Computed values

BLYP gives NiCu3In2 [P-3m1] (+2.4% biaxial strain in the (10-10) plane, other dimensions held) a N(E) within ~0.2 eV of E$_F$ of 0.331 states/eV per atom, a strain energy per atom of 11.34 meV per atom and a mean biaxial stress (tension positive) of 4.474 GPa.
DFT-LDA gives tetragonal NbCdGa$_2$ [P4/mmm] (cell parameters taken from HfCdGa$_2$) a N(E) within ~0.2 eV of E$_F$ of 0.663 states/eV per atom and an average electron speed at the Fermi level of 4.263 10⁵ m/s.